DFT results

At the r2SCAN+rVV10 level, Zr2I3Cl in Pmn21, No. 31 (remark: or more) shows an effective electron mass m_n* in the direction of largest mass of 50 m0.
According to DFT (r2SCAN), Th2Ac2O6Te in P4/nmm, No. 129 (remark: or more) has an effective electron mass m_n* in the direction of largest mass of 50 m0 and a maximum eigenvalue of the hole effective-mass tensor of 50 m0.
At the r2SCAN+rVV10 level, Zr2Ba3S7 in I4/mmm, No. 139 (remark: or more) shows an effective electron mass m_n* in the direction of largest mass of 50 m0.
According to r2SCAN+rVV10, InKCl2 in Cmcm, No. 63 (remark: or more) has an effective electron mass m_n* in the direction of largest mass of 50 m0 and a maximum eigenvalue of the hole effective-mass tensor of 50 m0.